Computed values

When a lithium–sulfur defect pair (LiAl–SN) in AlN (charge +1, spin 1, about Cs symmetry, nucleus: Al with 4 N at 1.86 to 1.93 Å, 1.93 Å from the atom with the most spin, mean of 2 alike) is calculated with HSE06 (remark: the isotropic part lacks core polarization), the principal ²⁷Al hyperfine coupling of smallest magnitude is -8.91 MHz, the intermediate-magnitude principal value of the ²⁷Al hyperfine tensor is -12.3 MHz and the largest-magnitude principal value of the ²⁷Al hyperfine tensor is -12.6 MHz.
We ran HSE06 on a carbon–calcium defect pair (CO–CaAl) in sapphire (Al₂O₃) (charge -1, spin 1, about C1 symmetry, nucleus: Al with 5 O at 1.85 to 1.98 Å and 1 C at 2.08 Å, 2.08 Å from the atom with the most spin) (remark: the isotropic part lacks core polarization) and found that its principal ²⁷Al hyperfine coupling of smallest magnitude is 30.4 MHz, its intermediate-magnitude principal value of the ²⁷Al hyperfine tensor is 30.8 MHz and its largest-magnitude principal value of the ²⁷Al hyperfine tensor is 48.9 MHz.